Simulation summary

* clean tungsten (110) surface, reaction HfCl4 → HfCl3* + Cl* at a full inhibitor layer of trimethylamine (bound by NMe3 → C3H8N* + ½ H2; 3.4 per nm²), 1.48 nm² supercell, gas pressure 10 Pa: transition-state theory on rev-vdW-DF2//r2SCAN+rVV10 (remark: not checked against measurements; from a constrained structure, not a true saddle; the inhibitors move aside, over an unknown barrier; the product can fall back, so it assumes a further step that takes 1 s; the top may be a constrained point on the way into the layer; with estimated vibrations) log10 of the net rate per site in s⁻¹, ignoring competing reactions (150 °C) -5.5, log10 of the net rate per site in s⁻¹, ignoring competing reactions (250 °C) -7.1, log10 of the net rate per site in s⁻¹, ignoring competing reactions (350 °C) -8.2
* a-SiO₂ with a surface OH coverage of 4.1 per nm², reaction OH* + BuNH2 → C4H10N* + H2O (BuNH2 = butylamine), 1.45 nm² supercell, gas pressure 10 Pa: transition-state theory on optB88-vdW//r2SCAN+rVV10 (remark: r2SCAN+rVV10 missed its lab check on sticking probabilities; a lower path may exist; one patch of a glass that a learned potential made; the slab has a lower form) log10 of the net rate per site in s⁻¹, ignoring competing reactions (150 °C) -8.2, log10 of the net rate per site in s⁻¹, ignoring competing reactions (250 °C) -4.5, log10 of the net rate per site in s⁻¹, ignoring competing reactions (350 °C) -3.8, log10 of the net rate per site in s⁻¹, ignoring competing reactions (450 °C) -3.5
* a-Ta₂O₅ with a surface OH coverage of 4.7 per nm², reaction O-H* + Hf(OiPr)4 → O-Hf(OiPr)3* + iPrOH (Hf(OiPr)4 = tetraisopropoxohafnium), 1.27 nm² supercell, gas pressure 10 Pa: transition-state theory on optB88-vdW//r2SCAN+rVV10 (remark: r2SCAN+rVV10 missed its lab check on sticking probabilities; an upper limit; no saddle was found; one patch of a glass that a learned potential made; the adsorbed molecule has a nearly broken bond; the path is probably at a poor site; the slab has a lower form) log10 of the net rate per site in s⁻¹, ignoring competing reactions (150 °C) 4.1, log10 of the net rate per site in s⁻¹, ignoring competing reactions (250 °C) 4.1, log10 of the net rate per site in s⁻¹, ignoring competing reactions (350 °C) 4.0, log10 of the net rate per site in s⁻¹, ignoring competing reactions (450 °C) 4.0
* amorphous Si₃N₄, surface groups: 4.3 NH₂/nm² + 4.3 NH/nm², reaction Ru(PhEt)(Et-chd) → Ru(PhEt)* + Et-chd (Ru(PhEt)(Et-chd) = (1-ethyl-1,4-cyclohexadiene)(ethylbenzene)ruthenium) at a full inhibitor layer of acetic acid (bound by AcOH + NH2* → C2H3O2* + NH3; 4.3 per nm²), less one molecule per cell,, 1.16 nm² supercell, gas pressure 10 Pa: transition-state theory on rev-vdW-DF2//r2SCAN+rVV10 (remark: not checked against measurements; crowded by its periodic images; from a constrained structure, not a true saddle; its edge-sharing tetrahedra may be unusually reactive; one patch of a glass that a learned potential made; the separated products may be too high; the slab has a lower form; with estimated vibrations) log10 of the net rate per site in s⁻¹, ignoring competing reactions (150 °C) -19.1, log10 of the net rate per site in s⁻¹, ignoring competing reactions (250 °C) -14.5, log10 of the net rate per site in s⁻¹, ignoring competing reactions (350 °C) -11.3
* a-HfO₂ with a surface OH coverage of 6.7 per nm², reaction GeH4 → GeH3* + H*, 1.19 nm² supercell, gas pressure 10 Pa: transition-state theory on ωB97M-V//r2SCAN+rVV10 (remark: r2SCAN+rVV10 missed its lab check on sticking probabilities; one patch of a glass that a learned potential made; the product can fall back, so it assumes a further step that takes 1 s; the product is barely a minimum; with estimated vibrations) log10 of the net rate per site in s⁻¹, ignoring competing reactions (150 °C) -24.6, log10 of the net rate per site in s⁻¹, ignoring competing reactions (250 °C) -22.5, log10 of the net rate per site in s⁻¹, ignoring competing reactions (350 °C) -21.1, log10 of the net rate per site in s⁻¹, ignoring competing reactions (450 °C) -20.0
* clean ruthenium (0001) surface, reaction [C4H9S]* + HfCl4 → Cl* + [C4H9S]HfCl3 at a full inhibitor layer of butanethiol (bound by BuSH → C4H9S* + ½ H2; 5.7 per nm²), 1.57 nm² supercell, gas pressure 10 Pa: transition-state theory on r2SCAN+rVV10 (remark: not checked against measurements; from a constrained structure, not a true saddle; the separated products may be too high; the top may be a constrained point on the way into the layer; with estimated vibrations) log10 of the net rate per site in s⁻¹, ignoring competing reactions (150 °C) -24.1, log10 of the net rate per site in s⁻¹, ignoring competing reactions (250 °C) -19.4, log10 of the net rate per site in s⁻¹, ignoring competing reactions (350 °C) -16.2
* bare Mo(110), reaction MoCl5 → MoCl4* + Cl* at a full inhibitor layer of p-toluidine (bound by toluidine → C7H8N* + ½ H2; 2.0 per nm²), 1.54 nm² cell, gas at 10 Pa: transition-state theory on r2SCAN+rVV10 (remark: not checked against measurements; no saddle was found; the adsorbed precursor is ionized, so this holds only at about one per cell; the inhibitors move aside, over an unknown barrier; the product can fall back, so it assumes a further step that takes 1 s; the products lie above the transition state; with estimated vibrations) log10 of the net rate per site in s⁻¹, ignoring competing reactions (250 °C) -2.8, log10 of the net rate per site in s⁻¹, ignoring competing reactions (400 °C) -2.5, log10 of the net rate per site in s⁻¹, ignoring competing reactions (550 °C) -2.2
* clean (100) surface of TiN, reaction [C4H9O3P]H* + Ru(EtCp)(dmpd) → [C4H9O3P]Ru(EtCp)* + Hdmpd (Ru(EtCp)(dmpd) = (2,4-dimethylpentadienyl)(ethylcyclopentadienyl)ruthenium) at a full inhibitor layer of butylphosphonic acid (bound by BuPO3H2 → PC4H10O3* + ½ H2; 5.6 per nm²), 1.78 nm² supercell, gas pressure 10 Pa: transition-state theory on optB88-vdW//r2SCAN+rVV10 (remark: not checked against measurements; from a constrained structure, not a true saddle; its electronic state is in doubt; the final products' energy is unknown; with estimated vibrations) log10 of the net rate per site in s⁻¹, ignoring competing reactions (150 °C) -98.8, log10 of the net rate per site in s⁻¹, ignoring competing reactions (250 °C) -80.2, log10 of the net rate per site in s⁻¹, ignoring competing reactions (350 °C) -67.5
* a-Al₂O₃ with a surface OH coverage of 7.2 per nm², reaction [C5H7O2]* + HfCl4 → Cl* + [C5H7O2]HfCl3* at a full inhibitor layer of acetylacetone (enol) (bound by Hacac + OH* → C5H7O2* + H2O; 3.6 per nm²), 1.11 nm² supercell, gas pressure 10 Pa: transition-state theory on rev-vdW-DF2//r2SCAN+rVV10 (remark: not checked against measurements; a product has no bond to the surface, and might desorb; an unconfirmed saddle; one patch of a glass that a learned potential made; the slab has a lower form; with estimated vibrations) log10 of the net rate per site in s⁻¹, ignoring competing reactions (150 °C) -3.4, log10 of the net rate per site in s⁻¹, ignoring competing reactions (250 °C) -0.6, log10 of the net rate per site in s⁻¹, ignoring competing reactions (350 °C) -0.3
* bare Pt(111), reaction Ru(tmm)(CO)3 → Ru(tmm)(CO)2* + CO* (Ru(tmm)(CO)3 = tricarbonyl(trimethylenemethane)ruthenium) at a full inhibitor layer of aniline (bound by aniline → aniline*; 1.8 per nm²), 1.67 nm² cell, gas at 10 Pa: transition-state theory on rev-vdW-DF2//r2SCAN+rVV10 (remark: not checked against measurements; from a constrained structure, not a true saddle; the inhibitors move aside, over an unknown barrier; the top may be a constrained point on the way into the layer; with estimated vibrations) log10 of the net rate per site in s⁻¹, ignoring competing reactions (150 °C) -3.4, log10 of the net rate per site in s⁻¹, ignoring competing reactions (250 °C) -3.1, log10 of the net rate per site in s⁻¹, ignoring competing reactions (350 °C) -2.8
* H-terminated Si(100)-(2×1), one H per surface dimer atom, reaction Si-H* + MoCl5 → Si-MoCl4* + HCl, 1.18 nm² supercell, gas pressure 10 Pa: transition-state theory on HSE06-D3(BJ)//r2SCAN+rVV10 (remark: r2SCAN+rVV10 missed its lab check on sticking probabilities; with estimated vibrations) log10 of the net rate per site in s⁻¹, ignoring competing reactions (150 °C) 3.3, log10 of the net rate per site in s⁻¹, ignoring competing reactions (250 °C) 2.6, log10 of the net rate per site in s⁻¹, ignoring competing reactions (350 °C) 2.2, log10 of the net rate per site in s⁻¹, ignoring competing reactions (450 °C) 1.9
* bare Cu(111), reaction Hf(OtBu)4 → C16H35HfO4* + H* (by C-H scission; Hf(OtBu)4 = tetrakis(tert-butoxo)hafnium) at a full inhibitor layer of 3-hexyne (bound by hexyne → C6H9* + ½ H2; 2.7 per nm²), less one molecule per cell,, 1.48 nm² cell, gas at 10 Pa: transition-state theory on optB88-vdW//r2SCAN+rVV10 (remark: not checked against measurements; assumes that the H is carried off; the inhibitors move aside, over an unknown barrier; with estimated vibrations) log10 of the net rate per site in s⁻¹, ignoring competing reactions (150 °C) -11.4, log10 of the net rate per site in s⁻¹, ignoring competing reactions (250 °C) -10.3, log10 of the net rate per site in s⁻¹, ignoring competing reactions (350 °C) -9.5
* a-TiO₂ with a surface OH coverage of 4.1 per nm², reaction Ru(PhEt)(Et-chd) → Ru(PhEt)* + Et-chd (Ru(PhEt)(Et-chd) = (1-ethyl-1,4-cyclohexadiene)(ethylbenzene)ruthenium), 1.46 nm² supercell, gas pressure 10 Pa: transition-state theory on r2SCAN+rVV10 (remark: this method missed its lab check on sticking probabilities; a higher saddle may lie on the way; a lower path may exist; an upper limit; crowded by its periodic images; its electronic state is in doubt; may be too low, as electrons probably enter the slab's coarsely sampled conduction band; one patch of a glass that a learned potential made) log10 of the net rate per site in s⁻¹, ignoring competing reactions (150 °C) -5.3, log10 of the net rate per site in s⁻¹, ignoring competing reactions (250 °C) -2.6, log10 of the net rate per site in s⁻¹, ignoring competing reactions (350 °C) -1.7, log10 of the net rate per site in s⁻¹, ignoring competing reactions (450 °C) -1.4
* amorphous WO₃ with 4.1 OH/nm² (model of the native oxide on W), reaction OH* + EtOH → OEt* + H2O (EtOH = ethanol), 1.46 nm² supercell, gas pressure 10 Pa: transition-state theory on HSE06-D3(BJ)//r2SCAN+rVV10 (remark: r2SCAN+rVV10 missed its lab check on sticking probabilities; one patch of a glass that a learned potential made) log10 of the net rate per site in s⁻¹, ignoring competing reactions (150 °C) -7.0, log10 of the net rate per site in s⁻¹, ignoring competing reactions (250 °C) -5.8, log10 of the net rate per site in s⁻¹, ignoring competing reactions (350 °C) -4.9, log10 of the net rate per site in s⁻¹, ignoring competing reactions (450 °C) -4.3